{"formula": "4H-SiC", "sg": "P63mc", "case": "interstitial C next to interstitial O, in its lowest form at each charge", "xc": "r2SCAN meta-GGA", "remark": "not checked against measurements", "lowest principal value of the elastic dipole (positive if it expands the crystal) (charge +2, Fermi level at the valence band top) [eV]": 13.0, "middle principal value of the elastic dipole (positive if it expands the crystal) (charge +2, Fermi level at the valence band top) [eV]": 15.8, "highest principal value of the elastic dipole (positive if it expands the crystal) (charge +2, Fermi level at the valence band top) [eV]": 49.0}
{"formula": "monoclinic HfO2", "sg": "No. 14", "case": "vanadium-for-hafnium substitution, lowest-energy configuration for each charge state", "xc": "HSE06 hybrid DFT", "remark": "not checked against measurements", "lowest principal value of the elastic dipole (positive if it expands the crystal) (charge +1, Fermi level at the valence band top) [eV]": -14.9, "middle principal value of the elastic dipole (positive if it expands the crystal) (charge +1, Fermi level at the valence band top) [eV]": -6.1, "highest principal value of the elastic dipole (positive if it expands the crystal) (charge +1, Fermi level at the valence band top) [eV]": 3.4}